PBEsol gives B3 MgTe a mean lattice thermal conductivity at 300 K of 11.04 W/(m K) and a mean lattice thermal conductivity at 300 K with a single isotope of each element of 11.39 W/(m K).